Calculated properties

PET-OMat-S (machine-learned potential) predicts that trigonal TiMoN (space group P3m1, no. 156) has a VRH shear modulus G of 103.0 GPa, an E$_{Hill}$ of 267.9 GPa, a c$_{11}$ of 412.1 GPa, a c$_{12}$ of 106.7 GPa, a c$_{13}$ of 147.8 GPa and a c$_{33}$ of 384.6 GPa.
PBEsol gives trigonal ordered Cd$_{0.5}$Zn$_{0.5}$S (space group P3m1, no. 156) a VRH shear modulus G of 23.39 GPa, an E$_{Hill}$ of 62.90 GPa, a c$_{11}$ of 95.78 GPa, a c$_{12}$ of 51.85 GPa and a c$_{13}$ of 46.93 GPa.